Simulation summary

BaTaO3 (Pm-3m) by r2SCAN (remark: −1.72 eV on another face) => r2SCAN-calculated hydrogen adsorption energy ΔE_H -1.45 eV
Ga₃Ta₅(101) (I4/mcm) by r2SCAN => r2SCAN-calculated hydrogen adsorption energy ΔE_H -1.238 eV
PdRhNb₆ (Pm3̄) by r2SCAN => r2SCAN-calculated hydrogen adsorption energy ΔE_H -0.972 eV
G-phase Al₁₆Co₇Zr₆(111) by r2SCAN => r2SCAN-calculated hydrogen adsorption energy ΔE_H -1.41 eV, ΔE_CO* (r2SCAN) -2.99 eV, r2SCAN adsorption energy of H relative to that of CO 1.58 eV
NiTiGe(210) (Pnma) by r2SCAN => r2SCAN-calculated hydrogen adsorption energy ΔE_H -0.99 eV, ΔE_OH* (r2SCAN) -1.125 eV, r2SCAN adsorption energy of H relative to that of OH 0.14 eV
Co₆Ta₇ mu phase(0001) by r2SCAN => r2SCAN-calculated hydrogen adsorption energy ΔE_H -1.198 eV
β1-ZnNi(101), slab: large by r2SCAN => r2SCAN-calculated hydrogen adsorption energy ΔE_H -0.68 eV, r2SCAN-calculated sulfur adsorption energy ΔE_S -1.72 eV, r²SCAN adsorption energy difference ΔE_H* − ΔE_S* 1.04 eV
Cu₂LiO₂(001) (Pnma), slab: large by r2SCAN => r2SCAN-calculated hydrogen adsorption energy ΔE_H 0.36 eV, ΔE_CH₃* (r2SCAN) 1.66 eV, r2SCAN adsorption energy of H relative to that of CH₃ -1.30 eV
AlZr₄C₂(001) (Cmcm) by r2SCAN => r2SCAN-calculated hydrogen adsorption energy ΔE_H -1.43 eV
Nb₆InTe₈(101̄1) (R3̄), slab: large by r2SCAN => r2SCAN-calculated hydrogen adsorption energy ΔE_H -0.26 eV, ΔE_OOH* (r2SCAN) 2.563 eV, r2SCAN adsorption energy of H relative to that of OOH -2.83 eV
Pb₂CoLa₆(102) (Amm2), slab: large by r2SCAN => r2SCAN-calculated hydrogen adsorption energy ΔE_H -0.91 eV, r2SCAN-calculated sulfur adsorption energy ΔE_S -3.74 eV, r²SCAN adsorption energy difference ΔE_H* − ΔE_S* 2.83 eV
Sn₂Ir(111) (Fm3̄m), slab: large by r2SCAN => r2SCAN-calculated hydrogen adsorption energy ΔE_H -0.36 eV, ΔE_CO* (r2SCAN) -1.54 eV, r2SCAN adsorption energy of H relative to that of CO 1.18 eV
Ta₂CN (P4/mmm) by r2SCAN => r2SCAN-calculated hydrogen adsorption energy ΔE_H -0.512 eV
GaAu₄Cu(131) (Cmmm) by r2SCAN => r2SCAN-calculated hydrogen adsorption energy ΔE_H -0.05 eV, r2SCAN-calculated sulfur adsorption energy ΔE_S -0.95 eV, r²SCAN adsorption energy difference ΔE_H* − ΔE_S* 0.90 eV
Zn₂Co₆CN(001) (P4/mmm) by r2SCAN => r2SCAN-calculated hydrogen adsorption energy ΔE_H -0.60 eV, r2SCAN-calculated sulfur adsorption energy ΔE_S -2.425 eV, r²SCAN adsorption energy difference ΔE_H* − ΔE_S* 1.82 eV
MoTi₂C₃(010) (Pnma) by r2SCAN => r2SCAN-calculated hydrogen adsorption energy ΔE_H -0.04 eV, ΔE_OH* (r2SCAN) -0.318 eV, r2SCAN adsorption energy of H relative to that of OH 0.28 eV
HfRh6SiP3 (P-6) by r2SCAN (remark: −0.98 eV on another face) => r2SCAN-calculated hydrogen adsorption energy ΔE_H -0.233 eV
Ti3Re2Pt (P4/mmm), (110) surface, slab: large by r2SCAN => r2SCAN-calculated hydrogen adsorption energy ΔE_H -1.282 eV
FeMn₂Ge₃(001) (Cmmm) by r2SCAN => r2SCAN-calculated hydrogen adsorption energy ΔE_H -0.90 eV, r2SCAN-calculated sulfur adsorption energy ΔE_S -1.78 eV, r²SCAN adsorption energy difference ΔE_H* − ΔE_S* 0.88 eV
Zr₄CuS₈(0001) (P3m1), slab: large by r2SCAN => r2SCAN-calculated hydrogen adsorption energy ΔE_H 0.65 eV, ΔE_OH* (r2SCAN) 0.694 eV, r2SCAN adsorption energy of H relative to that of OH -0.04 eV
Ga₃IrTi₂(101̄0) (P6₃/mmc), slab: large by r2SCAN => r2SCAN-calculated hydrogen adsorption energy ΔE_H -0.84 eV, ΔE_OH* (r2SCAN) -2.15 eV, r2SCAN adsorption energy of H relative to that of OH 1.31 eV
B2 CoFe(110) by r2SCAN => r2SCAN-calculated hydrogen adsorption energy ΔE_H -0.66 eV, r2SCAN-calculated sulfur adsorption energy ΔE_S -2.46 eV, r²SCAN adsorption energy difference ΔE_H* − ΔE_S* 1.79 eV
Pd₄Sr₃P₄(112) (Pmmm) by r2SCAN => r2SCAN-calculated hydrogen adsorption energy ΔE_H -0.27 eV, r2SCAN-calculated sulfur adsorption energy ΔE_S -1.253 eV, r²SCAN adsorption energy difference ΔE_H* − ΔE_S* 0.98 eV
GaFeMn(210) (Pnma) by r2SCAN => r2SCAN-calculated hydrogen adsorption energy ΔE_H -0.713 eV